First-principles data

Q: What does DFT-r2SCAN give for monoclinic barium gold fluoride BaAuF6 in C2/m?
A: The average Bader charge of Ba is 1.79 e, the average Bader charge of Au is 1.90 e and the average Bader charge of F is -0.61 e.

Task: estimate the DFT-r2SCAN result for orthorhombic hafnium titanium phosphide HfTiP in Pnma.
Answer: average Bader charge of Hf 1.20 e, average Bader charge of Ti 0.89 e and average Bader charge of P -2.09 e

Q: What does r2SCAN+rVV10 give for monoclinic C5H9Cl2N3 in P2_1/c?
A: The average Bader charge of C is 0.30 e, the average Bader charge of H is 0.34 e, the average Bader charge of N is -1.02 e and the average Bader charge of Cl is -0.76 e.

Q: What does DFT-r2SCAN give for ZrTiMoPd in F-43m?
A: The average Bader charge of Zr is 1.35 e, the average Bader charge of Ti is 1.27 e, the average Bader charge of Mo is -1.07 e and the average Bader charge of Pd is -1.54 e.